| Crystal | Symmetry | System | Theory | Remark | Result |
|---|---|---|---|---|---|
| Cl-covered Si(100)-p(2×1) with all dimers doubly occupied (one Cl per dimer Si) | - | P atom (in C4H11O3P; bonded to 3 O and C) of reacted BuPO3H2 (bonded to the surface, from which Cl came loose), adsorbed at a surface density of 0.42 × 10¹⁴ per cm² | r2SCAN on r2SCAN+rVV10 geometries | other products may be lower | ground-state Bader charge of P 3.48 e; QTAIM charge of P in the presence of the core hole, including the hole's charge 2.73 e; Bader electrons gained by the adsorbate upon core-hole creation (overestimates the charge transfer) 0.20 |
| InGaZnO4 | P2/m | gallium-lithium pair (Ga_Zn–Li_Zn), Ga and Zn ordered in rows, charge +1, spin 1/2, about C1 symmetry, nucleus: Ga with 5 O at 1.87 to 2.12 Å, 1.92 Å from the atom with the most spin | DD-PBE0 on HSE06 geometries | the isotropic part lacks core polarization | A_iso(⁶⁹Ga) -80.8 MHz; ⁶⁹Ga anisotropic hyperfine parameter b (A∥ = a + 2b) -1.20 MHz |
| aqueous [Ti(C4H4O6)(H2O)4]⁺ | - | octahedral, doublet, ligand bound by 1 alcohol O and 1 carboxyl O, protonated at alcohol O and carboxyl O; ligand, in any protonation state: L-tartrate | ωB97M-V/SMD//B3LYP-D4 with no outer waters | - | Ti partial atomic charge (IAO) 1.40 e; intrinsic atomic orbital charge on the L-tartrate ligand -1.11 e; mean q_IAO per H₂O ligand 0.18 e; maximum hydrogen IAO charge 0.445 e; integrated spin density on Ti 0.99 |
| initially bare TiN(100) surface with N replaced by 3 F (1.4 per nm²) | - | recoil ejection of TiF2 from the surface, outward-normal kick to the whole TiF2 group incl. shared ligands, 4 Ti-N and 4 F-Ti bonds to the surface, Ti 1.79 Å below the highest atom, 0.71 nm² cell, 0 K, one trajectory, 9.158 eV recoil | r2SCAN molecular dynamics | - | force pulling the TiF2 fragment back toward the surface at 13.09 fs 3.48 eV/Å; force pulling the TiF2 fragment back toward the surface at 23.87 fs 4.36 eV/Å; force pulling the TiF2 fragment back toward the surface at 40.28 fs 4.00 eV/Å; force pulling the TiF2 fragment back toward the surface at 59.06 fs 1.73 eV/Å; force pulling the TiF2 fragment back toward the surface at 81.52 fs 1.41 eV/Å; force pulling the TiF2 fragment back toward the surface at 106.78 fs 0.70 eV/Å |
| bare monoclinic ZrO2(-111) | - | etch step *ZrF + HF(g) → *ZrF-F + H (on 1 O), where F is shared with Zr (HF splitting its H-F bond; once the site has reacted with 1 HF), 1.33 nm² cell | HSE06-D3(BJ)//r2SCAN+rVV10 | not checked against measurements; a higher saddle may lie on the way; the saddle covers only a later part of the step | forward activation energy, relative to the initial state (IS) 0.13 eV; energy of the TS referenced to the separated reactants -1.38 eV; overall barrier height, max(Ej − Ei) for state j after state i 0.13 eV |
| NH2/NH-terminated β-Si3N4(0001) (6.0 NH2 nm⁻², 6.0 NH nm⁻²) | - | band of the Si-N stretch of NH2 bonded to Si (2 modes per cell) at the reacting site after the step N-H* + Si(nPr)(OMe)3 → N-Si(nPr)(OMe)2* + MeOH, 1.5 nm² supercell | DFT (PBEsol) | not checked against measurements; the product may have lower forms | infrared intensity I⊥ (per cell, field perpendicular to the surface plane) 22 km/mol |
| cubic zinc-blende BeO with 4.17% of the cations substituted by Zn | - | no applied stress, one SQS realization with cell contents Be46Zn2O48 | DFT (PBEsol) | the same calculation in HSE06 missed its lab check | computed energy band gap (counting any defect levels) 6.36 eV |
| the reaction Sc(Me-amd)Cp2* → Sc(Me-amd)(Cp)* + (Cp)* on Al/Sc-terminated Al3Sc(111) precovered with 15.3 Al per nm² | - | 2.03 nm² cell, Me-amd: N,N'-dimethylacetamidinate | harmonic transition-state theory on RPBE//rev-vdW-DF2 | the surface itself rearranges; the layer rearranges into a higher form than its reference, and a lower one may exist; the path may rise further; only an estimate, as no saddle converged; may be too fast, as any rise to the separated fragments isn't counted | log10 of the fraction of gas-phase collisions with the surface that lead to reaction at 300 °C -23.1 |